Q: What does DFT (r2SCAN) give for Y2Fe17C3 (R-3m)?
A: The magnetization M is 1.91 μB/atom.

Q: What does r2SCAN+D4 give for BiSbTe3 (R3m)?
A: The magnetization M is 0.00 μB/atom.

Task: estimate the r2SCAN+U with independent particles and HSE06's gap result for LiMnVO4 (Cmcm) (gap: HSE06, wavelength: 589, thickness: 500).
Answer: high-frequency dielectric constant ε∞ in the independent-particle approximation 4.37

Task: estimate the DFT (r2SCAN) result for ScZr3S6 (C2/m).
Answer: volume 20.7 A^3/atom

Q: What does DFT (r2SCAN) give for Fr2TaOF5 (I4mm)?
A: The high-frequency dielectric constant ε∞ (r2SCAN) is 2.27.

Task: estimate the DFT (r2SCAN) result for Cr3BC (Cmcm).
Answer: ΔEf -0.12 eV per atom

Task: estimate the hybrid DFT (HSE06) result for NaAlSiS4 (I-4).
Answer: computed minimum vertical gap between the valence and conduction bands 4.94 eV and density 2.14 g/cm3

Task: estimate the DFT (r2SCAN) result for TaNi6Al (P4/mmm).
Answer: ΔEf -0.41 eV per atom

Task: estimate the DFT (r2SCAN) result for Li11Co2N7 (P1).
Answer: magnetization M 0.00 μB/atom

Q: What does r2SCANh give for ZnBeGe2N4 (Pm)?
A: The volume is 10.2 A^3/atom.

Q: What does DFT (PBE) give for half-Heusler VCoSb?
A: The site magnetic moment (max.) is 1.08 Bohr magnetons, the magnetization is 0.24 T, the magnitude of the spin polarization at the Fermi level is 100 % and the magnetic energy difference ΔE = E_other − EFM (lowest-energy other order) is 46 meV per magnetic atom.
In the lab, VCoSb (F-43m) shows a saturation moment per atom of 0.06 μB (C1b, annealed at 850 C, weak itinerant ferromagnet, static magnetization).

Task: estimate the DFT (PBE) result for Cs3K2NaSb2 (P2/m).
Answer: magnetization M 0.00 μB/atom

Q: What does DFT (r2SCAN) give for Ba3Ir(CN)3 (R-3c)?
A: The volume is 21.7 A^3/atom.

Task: estimate the DFT (r2SCAN) result for Na5Au3O2 (P4/mmm).
Answer: magnetization M 0.00 μB/atom

Q: What does DFT (r2SCAN) give for Th3Mn2Co2Si4 (Immm)?
A: The density is 8.33 g/cm3, the decomposition energy ΔEd (compound minus competing phases) is 34 meV atom⁻¹, the cohesive energy of the solid is 5.39 eV per atom and the total density of states (TDOS) at EF is 0.42 per eV per atom.

Task: estimate the DFT (LDA) result for Ti2MoSbTe6 (P-3m1).
Answer: ΔEf -0.48 eV per atom

Q: What does r2SCAN+rVV10 give for NaCaBiCl6 (Imm2)?
A: The volume is 25.0 A^3/atom.

Q: What does DD-r2SCANH with spin-orbit coupling give for barium metaantimonate (BaSb2O6) (P-31m)?
A: The DD-r²SCANH Eg(min. direct) − Eg(fundamental) is 0.07 eV.

Q: What does hybrid DFT (HSE06) give for scheelite holmium lithium fluoride (remark: 4f levels left out)?
A: The computed minimum vertical gap between the valence and conduction bands is 10.21 eV.

Task: estimate the DFT (r2SCAN) result for cobalt sulfoantimonide (CoSbS) (P213) (NSP calculation).
Answer: ΔEf -0.35 eV per atom

Task: estimate the r2SCAN+rVV10 result for Cs2TlBiF6 (Fm-3m).
Answer: density 5.76 g/cm3, decomposition energy ΔEd (compound minus competing phases) 41 meV atom⁻¹ and cohesive energy of the solid 3.81 eV per atom

Task: estimate the DFT (r2SCAN) result for NaRuGe4 (I4/mcm).
Answer: density 5.79 g/cm3, decomposition energy ΔEd (compound minus competing phases) 139 meV atom⁻¹, cohesive energy of the solid 3.88 eV per atom and total density of states (TDOS) at EF 0.37 per eV per atom

Task: estimate the r2SCAN+rVV10 result for Li2CrMoO4 (Pmc21).
Answer: volume 8.9 A^3/atom

Task: estimate the DFT (r2SCAN) result for CuMnO(SO4) (C2/m).
Answer: volume 12.9 A^3/atom